Calculated properties

Calculations on a substitutional Hf atom (Hf_Cu) in fcc Cu (substitution level 1/27) with vdW-DF yield a density of states within about 0.4 eV of the Fermi level of 0.329 states/eV per atom.

Calculations on a (11-20)-oriented surface of MgZnO2 in #156 (9.9 Å thick) with DFT-PBE yield an electron affinity of 3.68 eV.

With DFT-PBEsol, we obtain for a (010)-oriented surface of RuWO5 in #38 (7.8 Å thick) a work function of 5.29 eV.

Calculations on a (010)-oriented surface of Pt5NiSi3 in #38 (16.9 Å thick) with DFT-r2SCAN (remark: doubtful: it includes the strain energy of another functional's geometry) yield a surface energy of 1.55 J/m2.

With DFT-HSE06, we obtain for a neutral S vacancy (next to 2 Bi and 4 Sb) in a sheet of BiSbSTe2 (20-atom cell) a calculated widest gap near the Fermi level of 0.826 eV and a calculated gap between filled and empty levels of 0.543 eV.

With DFT-PBE, we obtain for the (110) surface of Fe3NiB2 in Fmm2 (7.0 Å film) a work function of 4.29 eV.

Calculations on Zr substituting for Hf in HfTaTe4 in P-3m1 (1 in 4) with r2SCAN+D3(BJ) yield a lattice constant a of 3.827 Å, a lattice constant c of 13.58 Å, a mean distance from the doped site to its 6 nearest neighbours of 2.873 Å and a change in volume per atom of -0.085 %.

Calculations on a (100)-oriented surface of WRuO4 in #65 (10.1 Å thick) with DFT-PBEsol yield a surface energy of 1.70 J/m2.

Calculations on a (100)-oriented surface of Ag3In in #12 (10.1 Å thick) with DFT-PBE yield a mean distance to the nearest neighbour of 2.919 Å, a distance between the film's outermost nuclei of 8.174 Å and a shortest distance between two atoms of 2.883 Å.

Calculations on GaAlNAs in #156 with DFT (LDA) yield an energy of formation of -0.56 eV/atom.

With PBEsol+D3, we obtain for BaSrCd4P4 in C2/m a volume of 23.4 Å³/atom.

Calculations on the (11-20) surface of CaCdF4 in R-3m (3.8 Å film) with GLLB-SC yield a calculated band gap of 8.44 eV.

With DFT (LDA), we obtain for Nb2VSn in #40 a density of states within about 0.2 eV of the Fermi level of 1.422 states/eV per atom.

With DFT-PBE, we obtain for a (001)-oriented surface of ScAlO3 in #12 (19.2 Å thick) a calculated band gap of 3.89 eV.

With DFT (LDA), we obtain for a free-standing 2D crystal of InGaSe2 in #8 (4L) (remark: doubtful) an ionization energy of 5.29 eV.

Calculations on a B atom occupying a C lattice site (B_C) (next to 3 Nb and 3 Ta) in Ti2NbTa2C5 in #160 (20% B doping) with DFT-PBE yield a density of states within about 0.4 eV of the Fermi level of 0.302 states/eV per atom.